Computed values

compound & symmetry & case & theory & volume [Å³ per atom] \\
\hline
HfMn2AsP & Pmmn & 2 + 2 superlattice & PET-OMat-S (machine-learned potential) & 14.1 \\